{"formula": "strontium zirconium selenide (SrZrSe3)", "sg": "Pnma, orthorhombic", "case": "(121)-oriented surface", "xc": "r2SCAN meta-GGA", "γ_surf [J m-2]": 0.56}
{"formula": "Ni11Fe2O14(-114) slab", "sg": "P-1, triclinic", "xc": "r2SCAN meta-GGA", "γ_surf [J m-2]": 1.06}